DFT results

* W2Ni (I4/mcm): PET-OMat-S (machine-learned potential) lowest optical-branch frequency at the BZ center (negative for an imaginary mode) 106.2 cm^-1
* Ru9Ni (P-6m2): GFN1-xTB (tight binding) lowest optical-branch frequency at the BZ center (negative for an imaginary mode) 31.70 cm^-1
* Sn2Pb6Se6TeS (Imm2): PET-OMat-S (machine-learned potential) lowest optical-branch frequency at the BZ center (negative for an imaginary mode) -32.93 cm^-1
* MnRuZn4 (Immm): PBEsol (remark: not the ground state) lowest optical-branch frequency at the BZ center (negative for an imaginary mode) 57.90 cm^-1
* MgCoIr2B (P4/mmm): PBEsol lowest optical-branch frequency at the BZ center (negative for an imaginary mode) 91.81 cm^-1
* Cl (chlorine) (Cmce): HSE06+D3 lowest optical-branch frequency at the BZ center (negative for an imaginary mode) 27.47 cm^-1
* Ge4Sn4S2Te5Se (P2/m): PET-OMat-S (machine-learned potential) lowest optical-branch frequency at the BZ center (negative for an imaginary mode) -104.8 cm^-1
* RbLiGeF6 (P312): PBEsol lowest optical-branch frequency at the BZ center (negative for an imaginary mode) 66.60 cm^-1, ε_∞ (isotropic average) 1.938, static refractive index n(0) averaged over directions 1.392, extraordinary minus ordinary refractive index -0.005
* Ti2Nb2WRu3 (P4mm): SevenNet-0 (machine-learned potential) lowest optical-branch frequency at the BZ center (negative for an imaginary mode) 46.67 cm^-1
* C4H12F4O2S2Sn2 (P-1), at 6 GPa: rVV10 lowest optical-branch frequency at the BZ center (negative for an imaginary mode) 70.91 cm^-1
* MgNbRuAl (F-43m): N12 lowest optical-branch frequency at the BZ center (negative for an imaginary mode) 168.3 cm^-1, extraordinary minus ordinary refractive index 0.000
* Pt3Co2 (Cmmm): PET-OMat-S (machine-learned potential) lowest optical-branch frequency at the BZ center (negative for an imaginary mode) 72.26 cm^-1